Computed values

Formula; Case; Method; Remark; Result
Si3Ge (P-4m2) with N on 0.521% of the Si sites (1.9×10²⁰ cm⁻³); ordered alloy, periodic array of neutral dopants, site beside 4 Si, at the undoped r2SCAN lattice, site symmetry m, no spin-orbit coupling; LAK on r²SCAN geometries; not checked against measurements; EC at 0.33 of ΓZ minus E_CBM (undoped host) 0.156 eV
breaking of the Si-N bond by H2F3⁻(aq) in SiN_x modeled as the cluster Si(OH)3-NHSi(OH)3; 3 further explicit waters, etchant at 1 mol/L, an alternative to the lowest path found, associative path; PBE0-D3(BJ)/SMD//B3LYP-D4; "this method missed its lab check; ωB97M-V's Si-N barriers are far below those from measured etch rates"; Gibbs energy of activation at 25 °C taken as the largest increase from the reactants or any preceding minimum 44.6 kJ/mol